Computed values

formula, system, method, result
SiBr3Cl + HCl → SiBr2Cl2 + HBr (gas-phase protonolysis), -, ωB97X-D3(BJ), newly formed Si–Cl bond distance in product 1 2.02 Å; BO_Mayer(Si–Cl) of the new bond in product 1 1.26; Si Hirshfeld charge (first product) 0.30 e; r_H–Br (new bond in product 2) 1.42 Å; Mayer bond order of the second product's new hydrogen–bromine bond 0.99
SiHCl3 + PH3 → PH2SiHCl2 + HCl (gas-phase protonolysis), -, ωB97X-D3(BJ), length of the first reactant's silicon–chlorine bond undergoing reaction 2.03 Å; MBO of the reacting Si–Cl bond in reactant 1 1.22; Hirshfeld charge of Si in the first reactant 0.35 e; R_H–P (reacting bond in reactant 2) 1.42 Å; Mayer bond index for the H-P bond that reacts in the second reactant 0.98
intermediate in the gas-phase oxidative addition of SiH2Cl2 to Ru(CH2CHCH2)2 to give Ru(CH2CHCH2)2(SiH2Cl)Cl, "spin multiplicity 1, containing both the breaking and the forming bonds", ωB97X-D3(BJ), scissile Si–Cl bond distance 2.13 Å; Mayer bond index of the Si-Cl bond that the reaction cleaves 0.92; Ru-Si internuclear distance for the bond formed in going from reactants to products 2.25 Å; bond order (Mayer) of the Ru–Si bond formed on going from reactants to products 0.75; Ru-Cl internuclear distance for the bond formed in going from reactants to products 2.71 Å; bond order (Mayer) of the Ru–Cl bond formed on going from reactants to products 0.31
the transition state of the gas-phase ligand exchange VOCl3 + SiH2Cl2 → VH(O)Cl2 + SiHCl3, singlet path, ωB97X-D3(BJ), Si-Cl distance (forming bond) 2.29 Å; BO_Mayer(Si–Cl) of the forming bond 0.69